DFT results

Q: What does DFT (PBE) give for the (100) face of Ru3Co (space group Imm2) (film thickness 4.0 Å)?
A: The net magnetization is 0.5 μB per atom.

Task: estimate the DFT (PBEsol) result for a film with its surfaces parallel to the (100) planes of Fe2Ni3 (roughly 7 Å in thickness, a {211} face of the cubic parent, outermost iron substituted with platinum).
Answer: net magnetization 1.0 μB per atom